Simulation summary

* Pb3CdSn2Se6 (Amm2): r2SCAN meta-GGA D_calc 7.159 g/cm3, mean NN distance 2.892 Å, a 6.076 Å, unit-cell edge length b 6.087 Å, c lattice constant 18.13 Å, ⟨dNN⟩ (Se site, 6-fold coordination) 3.036 Å
* orthorhombic PbHf (Cmcm): r2SCAN meta-GGA D_calc 13.12 g/cm3, mean NN distance 2.988 Å, a 4.173 Å, unit-cell edge length b 10.96 Å, c lattice constant 4.271 Å, ⟨dNN⟩ (Hf site, 9-fold coordination) 3.091 Å
* tetragonal KNaSe (P4/nmm): HSE06 hybrid DFT D_calc 2.498 g/cm3, mean NN distance 2.937 Å, a 4.812 Å, c lattice constant 8.101 Å, ⟨dNN⟩ (K site, 4-fold coordination) 3.208 Å
* orthorhombic ordered In0.2Al0.8Sb (Imm2): r2SCAN meta-GGA D_calc 4.527 g/cm3, mean NN distance 2.685 Å, a 4.420 Å, unit-cell edge length b 22.10 Å, c lattice constant 6.246 Å, ⟨dNN⟩ (Sb site, 4-fold coordination) 2.707 Å
* monoclinic TaBiSrBaO6 (Cm): r2SCAN meta-GGA D_calc 7.717 g/cm3, mean NN distance 2.138 Å, a 10.31 Å, unit-cell edge length b 5.981 Å, c lattice constant 6.051 Å, angle between the a and c axes of the conventional cell 124.9 deg
* CsAsF6 (R-3m): DFT (PBEsol) D_calc 3.673 g/cm3, mean NN distance 1.959 Å, c lattice constant 15.46 Å, ⟨dNN⟩ (Cs site, 6-fold coordination) 3.255 Å
* tetragonal Al2Cu2MoV (P4mm): r2SCAN meta-GGA D_calc 6.646 g/cm3, mean NN distance 2.536 Å, average distance d_avg from V to the 14 nearest atoms 2.802 Å, average distance d_avg from Mo to the 14 nearest atoms 2.806 Å
* TaN2F4 (P-1): rVV10 (remark: doubtful: the cell's symmetry or starting geometry may have kept it from a lower structure) D_calc 4.021 g/cm3, mean NN distance 1.726 Å, a 3.442 Å, unit-cell edge length b 4.609 Å, c lattice constant 7.432 Å, ⟨dNN⟩ (Ta site, 6-fold coordination) 2.029 Å
* rhombohedral InFrSe2 (R-3m): r2SCAN meta-GGA D_calc 6.533 g/cm3, mean NN distance 3.022 Å, a 4.150 Å, c lattice constant 25.35 Å, ⟨dNN⟩ (In site, 6-fold coordination) 2.815 Å
* triclinic RuCa4N4 (P-1): r2SCAN meta-GGA D_calc 3.858 g/cm3, mean NN distance 2.132 Å, a 6.021 Å, unit-cell edge length b 6.036 Å, c lattice constant 8.573 Å, ⟨dNN⟩ (Ru site, 4-fold coordination) 1.966 Å
* tetragonal Ag4O3 (I4_1/amd): r2SCAN meta-GGA D_calc 7.045 g/cm3, mean NN distance 2.085 Å, a 6.469 Å, c lattice constant 10.80 Å, average distance from the Ag site to its first coordination shell 2.107 Å
* orthorhombic NiTaZrSi3 (Amm2): r2SCAN meta-GGA D_calc 7.420 g/cm3, mean NN distance 2.522 Å, a 3.635 Å, unit-cell edge length b 3.729 Å, c lattice constant 13.71 Å, ⟨dNN⟩ (Ta site, 10-fold coordination) 2.651 Å
* rhombohedral ZnCP2 (R-3m): r2SCAN meta-GGA D_calc 3.150 g/cm3, mean NN distance 1.860 Å, a 3.864 Å, c lattice constant 17.04 Å, average distance from the P site to its first coordination shell 1.634 Å
* monoclinic NaK2N9 (C2/m): DFT (PBEsol) D_calc 1.740 g/cm3, mean NN distance 1.564 Å, a 6.903 Å, unit-cell edge length b 12.00 Å, c lattice constant 5.716 Å, angle between the a and c axes of the conventional cell 113.7 deg
* trigonal ZrLuY (P3m1): DFT (PBEsol) D_calc 7.465 g/cm3, mean NN distance 3.232 Å, a 3.331 Å, c lattice constant 8.220 Å, ⟨dNN⟩ (Lu site, 12-fold coordination) 3.358 Å
* monoclinic BiLaLi2Se3S (Pm): r2SCAN meta-GGA D_calc 5.304 g/cm3, mean NN distance 2.757 Å, a 6.986 Å, unit-cell edge length b 4.163 Å, c lattice constant 7.291 Å, angle between the a and c axes of the conventional cell 111.4 deg